DFT results

SbTeSe3 [P21/m], at 3 GPa; OFR2 (remark: doubtful: the cell's symmetry or starting geometry may have kept it from a lower structure); R at 589 nm 46.59 %; refractive index at 589 nm 3.345; k (589 nm) 2.484; refractive index at 193 nm 1.087; k (193 nm) 1.661
Li₄FeN₂ [Immm, #71]; HISS (remark: doubtful: this method may have relaxed the cell to another structure than the given one); magnetization M 0.34 μB per atom
Au₂InBi₂ [P6₃/mmc, #194], pressure: 4 GPa; MS-B86bl; N(E) within ~0.2 eV of EF 0.318 states/eV per atom
Zn3InGaSe6 [R3]; PBEsol; mean atomic volume 24.2 Å³/atom
ordered Ga₁.₅Al₁.₅P₂N [P3m1, #156], (112̄0) biaxial strain, ε∥ = -3.6%, ε⊥ = 0; r2SCAN; strain energy per atom 40.58 meV/atom; average of the two in-plane principal stresses (tension taken as positive) -11.52 GPa
MgSiO3 [P21/c], +2% biaxial strain in the (100) plane; EV93; CBM effective mass 0.45 m_0
Mg2HfZrN4 [P2/m], +1% biaxial strain in the (001) plane; HSE06; lattice constant a 5.490 Å; unit-cell parameter b 3.225 Å; length of lattice vector c 5.521 Å; density 6.772 g/cm³; average nearest-neighbor distance 2.231 Å; distance from zirconium to the closest atom in its first coordination shell 2.216 Å
MgScAl₆ [P4/mmm, #123], biaxially strained by +0.5% in the (001) plane; PET-OMAD-S (machine-learned potential); strain energy per atom 0.349 meV/atom; average of the two in-plane principal stresses (tension taken as positive) 0.650 GPa
ZrTaSTe₃ [P3m1, #156]; rVV10; mean atomic volume 27.4 Å³/atom
Hg₄Zn₂S₃Te₃ [P3m1, #156]; B3LYP; calculated energy gap 0.60 eV
CaZrN2 [R-3m]; r2SCAN; bulk modulus K 175 GPa
Hf₂N₂Se [P6₃/mmc, #194], biaxially strained by +0.8% in the (0001) plane; r2SCAN; harmonic average of the effective mass of holes over crystal directions 0.421 m_0; strain energy per atom 2.069 meV/atom; average of the two in-plane principal stresses (tension taken as positive) 2.890 GPa
CsSnBr3 [P4/mbm], -1.5% biaxial strain in the (001) plane; r2SCAN; mean atomic volume 38.5 Å³/atom
W2MoSe4Te2 [P3m1], +1.5% biaxial strain in the (0001) plane; HSE06+D3; calculated Eg^dir 1.172 eV; strain energy per atom 6.398 meV/atom; average of the two in-plane principal stresses (tension taken as positive) 3.066 GPa
ordered MgGa₀.₅Al₁.₅O₄ [R3m, #160], biaxially strained by +1.2% in the (101̄0) plane; SevenNet-l3i5 (machine-learned potential); strain energy per atom 2.995 meV/atom; average of the two in-plane principal stresses (tension taken as positive) 3.975 GPa
SnO₂ [Fd3̄m, #227]; GW (G0W0 from HSE06); calculated Eg^dir 4.571 eV [experiment: SnO2 (P42/mnm): band gap = 3.6 eV (bulk)]
LuScMn4C4 [F222], +3.6% biaxial strain in the (001) plane, other dimensions held; HSE06; calculated energy gap 0.00 eV
FeCo8 [I4/mmm], +1.6% uniaxial strain along [100], other dimensions held; PBEsol (remark: doubtful); strain energy per atom 3.057 meV/atom
Zr3SiO8 [I-42m]; vdW-DF2 (remark: doubtful); CBM effective mass 3.25 m_0
CoPdNi₂Si₄ [Pm, #6]; LAK; calculated energy gap 0.00 eV
MnCoPd2Ni8 [P-1], +2.4% biaxial strain in the (001) plane; PET-OMat-S (machine-learned potential); mean atomic volume 12.2 Å³/atom
PtTa₂Te₆ [P1̄, #2]; r2SCAN+D3(BJ); mean atomic volume 27.1 Å³/atom
Pt₅FeZn₄ [P4/mmm, #123]; LDA; magnetization M 0.35 μB per atom
MnFePtNi [Imm2, #44]; optB88-vdW (remark: doubtful: it includes the strain energy of another functional's geometry); enthalpy of formation -0.11 eV/atom